reaction Rh(EtCp)(chd)* → Rh(cyclo[C(CHCH3)CHCHCHCH])(chd)* + H* on Rh(111) precovered with 7.6 CO per nm², 1.57 nm² cell, chd: 1,3-cyclohexadiene by RPBE//rev-vdW-DF2 (remark: the reactant is unbound in this method, so this means little) → activation energy (Ea) relative to the adsorbed reactant state 0.68 eV
NaCl-type CaO with 1 Sr substituted for Ca per 16 formula units, no external stress by r2SCAN+rVV10 (remark: not checked against measurements) → energy referenced to 0.937 CaO and 0.063 SrO in the rock-salt structure 17.9 meV per formula unit
bimolecular oxidative-addition reaction between CoCl2(g) and CH3OH(g) producing CoH(CH3O)Cl2(g) by ωB97X-D3(BJ) (remark: a species has a lower, rearranged form; a species is a high-lying doublet, not what would really form) → Hirshfeld charge of the cobalt atom in the product 0.31 e
theta-Al2O3, complex formed by an O vacancy and Hf replacing Al, most favourable atomic arrangement for each defect charge by DD-r2SCAN (remark: not checked against measurements) → charge-state +1 relaxation volume, Fermi level pinned to the valence band edge 7.4 Å³, Ω_rel for q = +1 with EF at the conduction-band minimum 14.6 Å³, linear strain dependence of the formation energy under in-plane biaxial tension on (001), defect charge +1, Fermi level pinned at the valence band edge -149 meV/%, strain sensitivity of the charged-state formation energy at the VBM, q = +1, uniaxial tensile stress along [100], signed per unit tensile strain -38 meV/%
TaN (Fm-3m, cubic), isolated 1.09 nm thick (110) slab, 7-atomic-layer-thick film by PBEsol on rescaled r2SCAN geometries (remark: this method missed its lab check on elements' work functions) → work function 4.17 eV
zinc blende InP, complex formed by O replacing P and N replacing P, charge -1, atom: In with 1 N at 2.34 Å, 2 P at 2.73 Å and 1 O at 2.91 Å, 2.3 Å from the defect by DFT (r2SCAN) → ground-state Bader charge of In 0.63 e, Δq_Bader(In) relative to the pristine bulk -0.19 e
aqueous-phase reaction of OH⁻ with Si(SiH3)2(OH)-SiH3 (Si cluster model) that breaks the Si-Si bond, no added explicit water, 1 mol L⁻¹ etchant, associative reaction path by ωB97M-V/C-PCM//B3LYP-D4 (remark: this method missed its lab check; with so few waters the barrier may be far off) → maximum Gibbs energy rise from the reactants or any minimum to a later transition state at 25 °C 56.3 kJ/mol, per-bond log10 TST rate (rate in s⁻¹) for 1 M etchant at T = 25 °C 2.9
β-Si3N4(10-10) (4.5 NH2/nm², 4.5 NH/nm²), Al atom (bonded to 3 C, and to N of the surface) of intact adsorbed AlMe3, surface coverage 0.76 nm⁻² by r2SCAN+rVV10 → shortest Al–C bond length 1.98 angstrom, Al-C bond length (max) 2.01 angstrom, bond length between adsorbate Al and surface N 2.03 angstrom, height above the topmost non-hydrogen atom of the adsorbate-free surface 1.3 angstrom
amorphous In-Zn mixed oxide with a molar In-to-Zn ratio of 5:1, O atom (bonded to 3 In at 2.05 to 2.15 Å), defect-free, melt-quenched sample 6 by HSE06 on r2SCAN geometries (remark: such values missed their lab check; a learned potential made the glass) → oxygen-17 quadrupolar coupling C_Q 4.59 MHz
gas-phase ligand-exchange reaction IrCl3 + SiH3N(CH3)2 → Ir(N(CH3)2)Cl2 + SiH3Cl by ωB97M-V//ωB97X-D3(BJ) → tunneling factor κ from the Eckart model at 100 °C for the triplet pathway's highest transition state 1, tunneling factor κ from the Eckart model at 200 °C for the triplet pathway's highest transition state 1, tunneling factor κ from the Eckart model at 300 °C for the triplet pathway's highest transition state 1, tunneling factor κ from the Eckart model at 400 °C for the triplet pathway's highest transition state 1
Ge vacancy near the HfO2/Ge(001) interface, in Ge, d = 3.2 Å from interface 1 (top Ge(001) face/HfO2), site CN = 4 (Ge) by hybrid DFT (HSE06) (remark: one site in one model; includes a wider rearrangement of the stack; an unsure charge correction; this method missed its lab check) → effective correlation energy U_eff at charge state +3 0.14 eV, effective correlation energy U_eff at charge state +2 0.57 eV, effective correlation energy U_eff at charge state +1 0.43 eV
clean (110) facet of RuO2, ordered monolayer of the carboxylic acid C19H38O2 (R-COOH → RCOO* + H*, R = octadecyl, H* on a surface anion), surface density 2.55 molecules per nm², 1 in each cell by r2SCAN+rVV10 on rev-vdW-DF2 geometries (remark: not checked against measurements; r2SCAN+rVV10's magnetism here may be an artefact) → Φ_bare 5.60 eV
Si–H bond cleavage in Si(OH)3-H by NH2O⁻ in aqueous solution, 3 additional explicit H₂O, etchant at 1 mol L⁻¹, associative reaction path by ωB97M-V/C-PCM//B3LYP-D4 (remark: this method missed its lab check) → maximum Gibbs energy rise from the reactants or any minimum to a later transition state at 25 °C 68.4 kJ/mol, per-bond log10 TST rate (rate in s⁻¹) for 1 M etchant at T = 25 °C 0.8
attack of OH⁻(aq) that breaks the Zr–O bond of ZrF3-OSi(OH)3 (a cluster representing zirconium silicate), extra explicit H2O: 3, etchant: 1 mol/L, reaction type: hydrolysis by ωB97M-V/SMD//B3LYP-D4 (remark: this method missed its lab check; the change with temperature is unreliable; the metal has fewer neighbors than in many solids, so may react far more easily than its film; the metal may hold too few waters; ωB97M-V's barriers on metals are below measured ones; forms with a further bridge, which can be much lower, were left out) → maximum Gibbs energy rise from the reactants or any minimum to a later transition state at 80 °C 46.2 kJ/mol, per-bond log10 TST rate (rate in s⁻¹) for 1 M etchant at T = 80 °C 6.0
zircon (ZrSiO4), complex formed by an O vacancy and La replacing Zr, charge 0, spin 1/2, about Cs symmetry, nucleus: Zr with 8 O at 2.10 to 2.28 Å, 3.64 Å from the atom with the most spin by r2SCAN on HSE06 geometries (remark: this charge is never the stable one; the isotropic part is numerically unsure by about 3 MHz; the isotropic part lacks core polarization; in a test radical the isotropic part was over 25% off the all-electron value) → a_iso(⁹¹Zr) -15.1 MHz
Mo2N deposited by thermal ALD (MoBr4 pulse, then NH3 pulse, then H2 pulse) on Mo/N-terminated β-Mo2N(001), doses: 10 Pa for 2 s then 100 Pa for 10 s then 100 Pa for 10 s, with 5 s purges by a mean-field microkinetic model on optB88-vdW//rev-vdW-DF2 (worse than guessing on published processes) (remark: this model missed its lab check; the model lacks some of a nitride's states, so a lack of growth may be false; growth from the precursor alone may be false; saturation is unsure, as dense layers rebuild the surface; no growth of Mo2N, with solid MoBr2 favoured; that may be false, as this functional puts deposition too far uphill) → net Mo growth per cycle at 100 °C 0.00 atoms/nm², net N growth per cycle at 100 °C 0.00 atoms/nm²
HfO2 (Pca21, orthorhombic), complex formed by a Hf vacancy and Si replacing Hf, charge -4, C1 symmetry, local vibrational mode: the highest of 3, mainly a stretch of O-Si by DFT (r2SCAN) → fractional contribution to the kinetic energy of the mode from one oxygen atom located 1.58 Å from the defect silicon 0.59, KE(defect Si)/KE(mode) 0.38
reaction Ni(tmeda)Cl2(g) + 3 SiH3N(CH3)2(g) → NiSi2(s) + tmeda(g) + 3 CH3NCH2(g) + SiCl2(g) + 6 H2(g), tmeda: tetramethylethylenediamine by optB88-vdW//rev-vdW-DF2 (remark: this method missed its lab check, putting depositions too far uphill) → E_elec(products) − E_elec(reactants) 3.88 eV, reaction Gibbs energy at 200 °C with all gaseous species at partial pressures of 1 bar -1.37 eV, reaction Gibbs energy at 300 °C with all gaseous species at partial pressures of 1 bar -2.29 eV, reaction Gibbs energy at 400 °C with all gaseous species at partial pressures of 1 bar -3.22 eV
monoclinic ZrO2 (P21/c), Os on Zr's site, charge +3, spin 1/2, about C1 symmetry, nucleus: O with 1 Os at 1.96 Å and 2 Zr at 2.16 to 2.17 Å, 1.96 Å from the atom with the most spin by DD-PBE0 on HSE06 geometries → Fermi contact hyperfine coupling a_iso of ¹⁷O -1.31 MHz, uniaxial hyperfine constant b of the oxygen-17 nucleus (A∥ = a + 2b) -5.60 MHz, ¹⁷O quadrupole coupling constant -6.85 MHz, integrated spin magnetization in the atom's Voronoi volume 0.021 electrons
Mo (Im-3m, cubic), random substitution of molybdenum by niobium, N_defects/N_sites = 25.0/100 by r2SCAN on PBEsol geometries → electronic density of states at the Fermi energy, N(EF) 0.47 states/(eV atom)
ordered Ga0.25Al0.75P (P-43m, cubic), Sb replacing Al, alloy with ordered site occupancies by DD-RSH-CAM → double donor level (+2/+1) above Ev 1.41 eV, double donor level (+2/+1) below Ec 1.05 eV, donor level (+1/0) above Ev 1.81 eV, donor ionization energy (+1/0) 0.65 eV
splitting of surface-bound SiH3Cl into surface-bound SiH3 and one chlorine adatom on the Si termination of C54-TiSi2(111) precovered with CH3 at an areal density of 10.3 nm⁻², surface cell area 1.36 nm² by RPBE//rev-vdW-DF2 (remark: the layer has a lower arrangement that the search missed; the surface itself rearranges; counts from the reactant's rearranged layer; the top may be too high, as its layer is in a higher form than the reactant's; may include a further rebuilding of the surface; the barrier may be too low, as DFT didn't follow the whole path) → saddle-point energy with respect to the gaseous reactant 3.56 eV
pristine anatase TiO2(001), etch step *TiCl + HCl(g) → *TiCl-Cl + H (on 1 O) (HCl splitting its H-Cl bond; once the site has reacted with 1 HCl), 1.28 nm² surface cell by HSE06-D3(BJ)//r2SCAN+rVV10 (remark: not checked against measurements; a barrierless path may exist; a higher saddle may lie on the way; other bonds change too; the product isn't quite the equation's; the saddle covers only a later part of the step; the saddle covers only part of the step; the surface is metastable, as it has a lower form) → Ea,rev 0.78 eV
Ni3Al (Pm-3m, cubic), Cu3Au-type (L1_2), tensile loading in the [110] direction, zero transverse and shear stresses by DFT (PBEsol) → E (small strain) 259 GPa
amorphous-phase Al3O3N, reaction Al-O + NH3 → Al-NH2 + H-O of one molecule with one Al-O bond, one representative scissile bond of 1.86 Å making angles of 129° and 140° at O, first shells: 5 O and 1 N around the attacked Al, 3 Al around the leaving O by r2SCAN on r2SCAN+rVV10 geometries (remark: barely checked against measurements; a learned potential made the glass; other bonds change too; probably about 0.2 eV too low, to judge by coupled cluster on molecules; the search is unsure in glasses with a metal) → activation barrier ΔE‡ referenced to the molecule's most stable precursor state at the bond 1.20 eV
methanol adsorbed on clean GaP(110), coverage 0.80 × 10¹⁴ cm⁻², molecular state by r2SCAN+rVV10 (remark: this method missed its lab check) → adsorption energy E_ads (negative = exothermic) -1.14 eV
Si-I, complex formed by the Mn interstitial and substitutional Au, overall spin moment 4 μB when the defect charge is 0, 5 μB when it is -1 by hybrid DFT (HSE06) (remark: such energies were too low in their lab check) → vertical emission energy for radiative capture of an electron by the defect in charge state 0 0.24 eV, vertical absorption energy for exciting an electron from the defect at charge -1 to the conduction band 0.42 eV, classical (Franck-Condon) emission energy for radiative hole capture at charge -1 0.72 eV, vertical photoionisation energy for hole release from charge state 0 0.90 eV
OH⁻-mediated Si–O bond scission in aqueous SiF3-OTi(OH)3 (a molecular model of titanium silicate), 3 additional explicit H₂O, etchant at 1 mol L⁻¹, associative reaction path by ωB97M-V/SMD//B3LYP-D4 (remark: this method missed its lab check; the metal has fewer neighbors than in many solids, so may react far more easily than its film; the metal may hold too few waters; forms with a further bridge, which can be much lower, were left out) → gas-phase electronic contribution to the activation free energy at 25 °C 141.2 kJ/mol, ΔΔG‡_solv (continuum model, 25 °C) -91.8 kJ/mol, ΔZPE‡ at 25 °C -0.4 kJ/mol, thermal enthalpy term in the activation free energy at 25 °C -0.7 kJ/mol, −TΔ‡S (25 °C) 2.8 kJ/mol
diffusion of the pair of substitutional S and a vacancy on Al sites along the coincidence interface of Al3Sc(111) with Ti-terminated TiN(111), surface cell ratio 1:4, misorientation 0°, ε1 = -3.4% and ε2 = -3.4% in TiN by DFT (PBEsol) (remark: the same calculation in r2SCAN missed its lab check; an idealized interface) → segregation energy referenced to the identical defect in bulk Al3Sc (negative values favor segregation) -0.47 eV
hexagonal GaN, complex formed by the N self-interstitial and Al replacing Ga, most favourable atomic arrangement for each defect charge by DD-r2SCAN (remark: not checked against measurements) → donor level (+1/0) above Ev 2.18 eV, ∂(ε(+1/0) − E_VBM)/∂P -13 meV/GPa, d[EC − ε(+1/0)]/dP 51 meV/GPa
bilayer of PtSSe (Se-Pt-S from the bottom) on PtSSe (S-Pt-Se from the bottom) with its upper layer shifted 5/6 of the cell's long diagonal from AbC CaB stacking, AbC AbC at 1/3, with sites lettered bottom first and anions capitalized by r2SCAN+rVV10 (remark: not checked against measurements) → ΔE relative to AbC AbC stacking 48.24 meV per unit cell, distance from the top atomic plane of the lower layer to the bottom atomic plane of the upper layer 3.568 angstrom
interstitial H in amorphous In-W-Zn oxide (In:W:Zn = 3:1:2), 155-atom sample no. 4, Fermi level at the conduction band minimum, against ½H2 by DD-PBE0 (remark: a learned potential made the glass; not checked against measurements) → formation energy of the most favorable site in the +1 charge state -0.65 eV, energy of formation at the most favourable site (charge -1, only the hydride included at -1) -0.22 eV